Computed values

| crystal | symmetry | system | functional | result |
|---|---|---|---|---|
| Tc₆W₄₂Si₁₁ | Pm | - | DFT (r2SCAN) | mass density 15.97 g/cm3; formation energy ΔEcp relative to the most competing phases 28 meV per atom; E_coh 7.31 eV per atom; total density of states (TDOS) at EF 0.30 per eV per atom |
| ZrIrAu | Cmcm | (001) surface | learned potential, on a structure that it relaxed and DFT didn't | adsorption energy of CO predicted by a machine-learned interatomic potential on its own optimized structure, with no DFT optimization -1.88 eV |
| (101̄3) CdNa₂ surface | P6₃/mmc | - | r²SCAN+rVV10 | vacuum work function 2.58 eV |
| Na2Zr3O7 | P21/m | - | a learned potential, on a structure that the potential relaxed and DFT didn't | V_MLIP (MLIP-relaxed geometry, not DFT-relaxed) 14.65 Å^3/atom; formation energy from a machine-learning potential on its own relaxed structure without DFT relaxation -3.218 eV per atom; machine-learned force field energy above the hull of competing phases (MLFF-optimised geometry, not optimised by DFT) 118 meV per atom |